Simulation summary

| Formula | Symmetry | System | Method | Remark | E − E(most stable terrace site) [eV] |
|---|---|---|---|---|---|
| copper (Cu) | Fm-3m | adsorbed H* on the (100) facet, unreconstructed, with the step along [011], on the vicinal (9 -1 1) surface with terraces 11.4 Å wide, one H per 7.6 Å of step, with H at the step, bonded to 2 Cu of the step's edge and 2 Cu of the terrace | RPBE on rescaled PBEsol geometries | not checked against measurements | 0.07 |
| platinum (Pt) | Fm-3m | adsorbed S* on the (111) facet, unreconstructed, with the B step (close-packed, with a triangular microfacet), on the vicinal (332) surface with terraces 12.8 Å wide, one S per 8.3 Å of step, with S at the step, in an fcc hollow, bonded to 2 Pt of the step's edge and 1 Pt of the terrace | GGA-PBEsol | not checked against measurements | -0.18 |
| Ru | P63/mmc | adsorbed atomic N on the (0001) surface, unreconstructed, with the B step (close-packed, with a triangular microfacet), on the vicinal (01-19) surface with terraces 10.5 Å wide on average, between A and B steps in turn, one N per 8.1 Å of step, with N at the step, in an hcp hollow, bonded to 1 Ru of the step's edge and 2 Ru of the terrace | RPBE on rescaled PBEsol geometries | not checked against measurements | 0.30 |